Calculated properties

| Compound | Space group | Functional | Crystallographic density D_x [g/cm3] | E_hull (compound itself excluded from the hull) [meV per atom] | Cohesive energy [eV atom⁻¹] | N(E_F) [per eV per atom] |
|---|---|---|---|---|---|---|
| monoclinic nickel platinum silicide (NiPt3Si4) | Pm, #6 | r²SCAN | 10.97 | 4 | 5.68 | 0.25 |